[DFT (PBEsol)] InP (F-43m), in biaxial tension in (111), equal strains in the plane, free along its normal: true stress averaged over the two in-plane directions at ε_biax = 24% = 11.6 GPa, true stress averaged over the two in-plane directions at ε_biax = 26% = 11.4 GPa
[DFT (r2SCAN)] W (Im-3m), in biaxial tension in (100), equal strains in the plane, free along its normal: true stress averaged over the two in-plane directions at ε_biax = 9.5% = 35.4 GPa, true stress averaged over the two in-plane directions at ε_biax = 10% = 32.5 GPa
[DFT (PBEsol)] molybdenum disilicide (I4/mmm), C11b, (110) biaxial tension, in-plane ε1 = ε2, out-of-plane σ3 = 0 (remark: past the first instability in r2SCAN): true stress averaged over the two in-plane directions at ε_biax = 10% = 31.6 GPa, true stress averaged over the two in-plane directions at ε_biax = 12% = 33.5 GPa, true stress averaged over the two in-plane directions at ε_biax = 14% = 34.5 GPa, true stress averaged over the two in-plane directions at ε_biax = 16% = 34.2 GPa, true stress averaged over the two in-plane directions at ε_biax = 18% = 32.4 GPa
[DFT (r2SCAN)] tantalum metal (Im-3m), stretched equally in all directions within (100), thickness unconstrained: true stress averaged over the two in-plane directions at ε_biax = 15% = 24.7 GPa, true stress averaged over the two in-plane directions at ε_biax = 15.2% = 24.8 GPa, true stress averaged over the two in-plane directions at ε_biax = 15.5% = 24.7 GPa, true stress averaged over the two in-plane directions at ε_biax = 15.8% = 24.2 GPa, true stress averaged over the two in-plane directions at ε_biax = 16% = 22.5 GPa
[DFT (PBEsol)] iridium (Fm-3m), stretched equally in all directions within (111), thickness unconstrained (remark: past the first instability in r2SCAN): true stress averaged over the two in-plane directions at ε_biax = 8% = 41.0 GPa, true stress averaged over the two in-plane directions at ε_biax = 10% = 44.7 GPa, true stress averaged over the two in-plane directions at ε_biax = 12% = 46.5 GPa, true stress averaged over the two in-plane directions at ε_biax = 13% = 46.6 GPa, true stress averaged over the two in-plane directions at ε_biax = 14% = 46.5 GPa, true stress averaged over the two in-plane directions at ε_biax = 16% = 44.7 GPa
[DFT (PBEsol)] TiSi2 (Fddd), C54 structure, axes b < a < c, in biaxial tension in (001), equal strains in the plane, free along its normal: true stress averaged over the two in-plane directions at ε_biax = 12% = 21.0 GPa, true stress averaged over the two in-plane directions at ε_biax = 14% = 21.9 GPa, true stress averaged over the two in-plane directions at ε_biax = 16% = 22.4 GPa, true stress averaged over the two in-plane directions at ε_biax = 18% = 22.5 GPa, true stress averaged over the two in-plane directions at ε_biax = 20% = 22.4 GPa, true stress averaged over the two in-plane directions at ε_biax = 22% = 22.1 GPa
[DFT (PBEsol)] aluminum nitride (P6₃mc), hexagonal wurtzite, stretched by the same strain along both axes in (0001), thickness unconstrained: true stress averaged over the two in-plane directions at ε_biax = 0.8% = 3.50 GPa, true stress averaged over the two in-plane directions at ε_biax = 2% = 8.32 GPa, true stress averaged over the two in-plane directions at ε_biax = 4% = 15.2 GPa, true stress averaged over the two in-plane directions at ε_biax = 5% = 17.9 GPa, true stress averaged over the two in-plane directions at ε_biax = 6% = 20.2 GPa, true stress averaged over the two in-plane directions at ε_biax = 6.5% = 20.9 GPa
[DFT (PBEsol)] C (Fd-3m), in biaxial tension in (110), equal strains in the plane, free along its normal: true stress averaged over the two in-plane directions at ε_biax = 0.8% = 9.71 GPa, true stress averaged over the two in-plane directions at ε_biax = 2% = 23.1 GPa, true stress averaged over the two in-plane directions at ε_biax = 4% = 42.4 GPa, true stress averaged over the two in-plane directions at ε_biax = 6% = 58.2 GPa, true stress averaged over the two in-plane directions at ε_biax = 8% = 70.9 GPa, true stress averaged over the two in-plane directions at ε_biax = 10% = 80.5 GPa
[RPBE] cobalt disilicide (Fm-3m), cubic fluorite phase, isotropic in-plane tensile strain in (111), stress-free along the normal (remark: past the first instability in r2SCAN): true stress averaged over the two in-plane directions at ε_biax = 18% = 27.8 GPa, true stress averaged over the two in-plane directions at ε_biax = 20% = 27.9 GPa, true stress averaged over the two in-plane directions at ε_biax = 22% = 27.6 GPa, true stress averaged over the two in-plane directions at ε_biax = 24% = 27.1 GPa
[DFT (r2SCAN)] Si3N4 (P63/m), β-Si3N4-type structure, in biaxial tension in (10-10), equal strains in the plane, free along its normal: true stress averaged over the two in-plane directions at ε_biax = 12% = 42.2 GPa, true stress averaged over the two in-plane directions at ε_biax = 13% = 44.0 GPa, true stress averaged over the two in-plane directions at ε_biax = 13.5% = 44.4 GPa
[DFT (PBEsol)] SiO2 (P3121), α-quartz structure, in biaxial tension in (0001), equal strains in the plane, free along its normal: true stress averaged over the two in-plane directions at ε_biax = 8% = 7.22 GPa, true stress averaged over the two in-plane directions at ε_biax = 10% = 9.95 GPa, true stress averaged over the two in-plane directions at ε_biax = 12% = 12.7 GPa, true stress averaged over the two in-plane directions at ε_biax = 14% = 15.3 GPa, true stress averaged over the two in-plane directions at ε_biax = 16% = 18.0 GPa, true stress averaged over the two in-plane directions at ε_biax = 18% = 20.5 GPa
[DFT (PBEsol)] LN (R3c), structure type LiNbO₃, equal biaxial tensile strain parallel to (10-10), stress-free along the normal: true stress averaged over the two in-plane directions at ε_biax = 8% = 9.93 GPa, true stress averaged over the two in-plane directions at ε_biax = 8.5% = 9.81 GPa, true stress averaged over the two in-plane directions at ε_biax = 9% = 9.47 GPa, true stress averaged over the two in-plane directions at ε_biax = 10% = 8.70 GPa
[RPBE] copper (Fm-3m), stretched equally in all directions within (100), thickness unconstrained: true stress averaged over the two in-plane directions at ε_biax = 0.8% = 0.83 GPa, true stress averaged over the two in-plane directions at ε_biax = 2% = 1.81 GPa, true stress averaged over the two in-plane directions at ε_biax = 4% = 2.77 GPa, true stress averaged over the two in-plane directions at ε_biax = 5% = 2.94 GPa, true stress averaged over the two in-plane directions at ε_biax = 6% = 2.89 GPa, true stress averaged over the two in-plane directions at ε_biax = 8% = 2.30 GPa
[RPBE] molybdenum (Im-3m), stretched equally in all directions within (110), thickness unconstrained: true stress averaged over the two in-plane directions at ε_biax = 0.8% = 3.15 GPa, true stress averaged over the two in-plane directions at ε_biax = 2% = 7.44 GPa, true stress averaged over the two in-plane directions at ε_biax = 4% = 13.3 GPa, true stress averaged over the two in-plane directions at ε_biax = 6% = 17.7 GPa, true stress averaged over the two in-plane directions at ε_biax = 8% = 20.5 GPa, true stress averaged over the two in-plane directions at ε_biax = 9% = 21.2 GPa
[DFT (PBEsol)] metallic rhodium (Fm-3m), stretched equally in all directions within (100), thickness unconstrained: true stress averaged over the two in-plane directions at ε_biax = 0.8% = 3.84 GPa, true stress averaged over the two in-plane directions at ε_biax = 2% = 8.96 GPa, true stress averaged over the two in-plane directions at ε_biax = 4% = 15.9 GPa, true stress averaged over the two in-plane directions at ε_biax = 6% = 21.0 GPa
[DFT (PBEsol)] nickel monoaluminide (Pm-3m), stretched equally in all directions within (111), thickness unconstrained (remark: past the first instability in r2SCAN): true stress averaged over the two in-plane directions at ε_biax = 22% = 29.2 GPa, true stress averaged over the two in-plane directions at ε_biax = 24% = 28.5 GPa
[DFT (PBEsol)] silicon carbide (P6₃mc), 4H, biaxial tension, εxx = εyy, σzz = 0, z ⊥ (0001): true stress averaged over the two in-plane directions at ε_biax = 24% = 46.5 GPa, true stress averaged over the two in-plane directions at ε_biax = 26% = 45.4 GPa
[DFT (r2SCAN)] germanium (Fd-3m), stretched equally in all directions within (111), thickness unconstrained: true stress averaged over the two in-plane directions at ε_biax = 12% = 11.5 GPa, true stress averaged over the two in-plane directions at ε_biax = 14% = 12.1 GPa, true stress averaged over the two in-plane directions at ε_biax = 16% = 12.5 GPa, true stress averaged over the two in-plane directions at ε_biax = 18% = 12.7 GPa, true stress averaged over the two in-plane directions at ε_biax = 20% = 12.7 GPa, true stress averaged over the two in-plane directions at ε_biax = 22% = 12.6 GPa
[DFT (r2SCAN)] TaN (P-6m2), WC-type structure, in biaxial tension in (0001), equal strains in the plane, free along its normal: true stress averaged over the two in-plane directions at ε_biax = 12% = 60.2 GPa, true stress averaged over the two in-plane directions at ε_biax = 14% = 64.2 GPa
[DFT (r2SCAN)] gallium(III) arsenide (F-43m), stretched equally in all directions within (100), thickness unconstrained: true stress averaged over the two in-plane directions at ε_biax = 0.8% = 0.96 GPa, true stress averaged over the two in-plane directions at ε_biax = 2% = 2.30 GPa, true stress averaged over the two in-plane directions at ε_biax = 4% = 4.29 GPa, true stress averaged over the two in-plane directions at ε_biax = 6% = 5.98 GPa, true stress averaged over the two in-plane directions at ε_biax = 8% = 7.40 GPa, true stress averaged over the two in-plane directions at ε_biax = 10% = 8.60 GPa
[DFT (r2SCAN)] aluminum (Fm-3m), stretched equally in all directions within (110), thickness unconstrained: true stress averaged over the two in-plane directions at ε_biax = 12% = 11.6 GPa
[RPBE] ruthenium aluminide (Pm-3m), stretched equally in all directions within (110), thickness unconstrained (remark: past the first instability in r2SCAN): true stress averaged over the two in-plane directions at ε_biax = 8% = 19.2 GPa, true stress averaged over the two in-plane directions at ε_biax = 10% = 20.7 GPa, true stress averaged over the two in-plane directions at ε_biax = 11.1% = 20.9 GPa, true stress averaged over the two in-plane directions at ε_biax = 12% = 20.8 GPa, true stress averaged over the two in-plane directions at ε_biax = 13% = 20.2 GPa, true stress averaged over the two in-plane directions at ε_biax = 14% = 19.0 GPa
[DFT (PBEsol)] TiN (Fm-3m), in biaxial tension in (111), equal strains in the plane, free along its normal (remark: past the first instability in r2SCAN): true stress averaged over the two in-plane directions at ε_biax = 10% = 42.9 GPa, true stress averaged over the two in-plane directions at ε_biax = 12% = 48.0 GPa, true stress averaged over the two in-plane directions at ε_biax = 14% = 51.9 GPa, true stress averaged over the two in-plane directions at ε_biax = 16% = 54.5 GPa, true stress averaged over the two in-plane directions at ε_biax = 17.3% = 55.2 GPa, true stress averaged over the two in-plane directions at ε_biax = 18% = 55.0 GPa
[DFT (PBEsol)] GaN (P63mc), wurtzite structure, in biaxial tension in (0001), equal strains in the plane, free along its normal: true stress averaged over the two in-plane directions at ε_biax = 12% = 29.8 GPa, true stress averaged over the two in-plane directions at ε_biax = 14% = 30.9 GPa, true stress averaged over the two in-plane directions at ε_biax = 14.5% = 30.8 GPa